O interstitial near the amorphous Al2O3/bixbyite In2O3(001) interface, 0.0 Å into the amorphous Al2O3 from interface 2, bonded to 2 Al + 1 O at charge +2, bonded to 4 In at charge -2, Fermi level at the VBM of bixbyite In2O3, against O2 molecules; HSE (remark: one site in one model; its depth differs with its charge; not checked against measurements); formation energy (q = -1): 4.45 eV
interstitial O in amorphous In-Ga-Zn-O with an In:Ga:Zn atomic ratio of 3:1:2, site whose q = 0 optimized structure is a peroxide, cation distances 1.93 Å (Zn) and 2.44 Å (In) for one O, 2.27, 2.31 and 2.32 Å (all In) for the other, n-type limit with EF at the CBM, ½O2 reservoir; DD-PBE0 (remark: a learned potential made the glass; not checked against measurements, and a related check on crystals missed; a single hole may be bound too weakly; one site in one model; includes a lasting rearrangement of the glass; a lower form of another sort isn't counted); defect formation energy, q = -1: 0.21 eV